Be-doped GaAlAs<sub>2</sub> (P-4m2, 6.25% of Al sites substituted, 6.8×10²⁰ cm⁻³), non-SOC calculation, ordered alloy host at its undoped r2SCAN lattice constants, periodic neutral impurity array by TASK on r²SCAN geometries (remark: the same calculation in HSE06 missed its lab check) → conductivity effective mass of the undoped host with the same number of holes in the rigid-band model 0.479 m_0, ħω_p (unscreened, undoped host in the RBA, equal hole density) 1.40 eV
diamond(111) surface, elsewhere covered by H, reaction Br* + H* → HBr(g) (recombinative desorption) at two neighbouring top atoms (C-Br and C-H), computational cell spanning 0.88 nm^2 by HSE06-D3(BJ)//r²SCAN+rVV10 (remark: its k-points omit Γ, so the gap may be too wide) → calculated thin-slab band gap with surface states for the starting surface 3.76 eV, highest occupied orbital energy E<sub>HOMO</sub> of the unreacted slab (vacuum level at zero) -4.99 eV, position of the initial slab's lowest empty electronic state relative to E<sub>vac</sub> -1.23 eV